Simulation summary

[LDA] Sr₂MoAgO₆ (strontium molybdenum silver oxide) in C2/m (remark: doubtful: it includes the strain energy of another functional's geometry): formation enthalpy = -2.36 eV/atom
[HSE03] intermetallic Ba₅SrLa₂In₈ in I4/mmm, (100) biaxial strain, ε = +1%: computed energy band gap = 0.00 eV
[r2SCAN] intermetallic Fe₅Pt₄Ni in Pmmm (remark: doubtful: it includes the strain energy of another functional's geometry): formation enthalpy = -0.27 eV/atom
[r2SCAN] Mg₇MnO₈ (magnesium manganese oxide) in P4/mmm: atomic volume = 9.5 A^3/atom
[PBEsol] intermetallic ScHfSn in P4/nmm: atomic volume = 22.7 A^3/atom
[G0W0+BSE] CdAuF₅ (cadmium gold fluoride) in P1̄: Eb (lowest direct exciton) = 4.343 eV, lowest optically allowed excitonic transition energy = 5.564 eV, RI at 589 nm (incl. excitons) = 1.529
[PBEsol] ordered Sr₀.₇₅Ca₀.₂₅Se in Pm3̄m, strained +3.38% in shear between [110] and [001]: static relative permittivity = 12.8
[HSE06] MnCo₄Ge₆ (manganese cobalt germanide) in I4̄2m: computed energy band gap = 0.00 eV